Simulation summary

According to r²SCAN with half a core hole, an O atom (neighbours Ga at 2.05 Å (which has 6 O), In at 2.11 Å (6 O), In at 2.15 Å (3 O), In at 2.25 Å (5 O); 2.14 Å from the defect) at an O vacancy (charge 0; the missing O was bonded to 3 In and 1 Ga; nearest metals In at 1.7 Å, In at 2.2 Å, Ga at 2.2 Å, In at 2.3 Å and Ga at 3.5 Å) in glassy InGaZnO₄ (smeared by 1 eV, energy axis anchored to the peak position measured for ZnO) (remark: not checked against measurements; a learned potential made the glass; it may ionize in a larger cell) has a peak absorption cross section at the oxygen K edge (1st peak out of 2) of 1.20 Mb and an absolute height of the 2nd of 2 peaks in the oxygen K-edge absorption spectrum of 0.75 Mb.